Within r2SCAN+rVV10, the band of the O-H stretch of OH bonded to Mg and Si (one mode per cell) at the reacting site after the step Mg-O-H* + HfCl4 → Mg-O-HfCl3* + HCl (earlier: MgCp2 binds at O-H and loses Cp as CpH, then H2O replaces the grafted group's Cp with OH, releasing CpH) on hydroxylated (101) face of α-cristobalite SiO2 with 4.9 OH nm⁻² present as single silanols (A_cell = 1.6 nm²) (remark: the product may have lower forms) is found to have a bond length averaged over the stretching bonds of 0.966 Å and a longitudinal interatomic force constant (Cartesian IFC) of the bond of 48.2 eV/Å².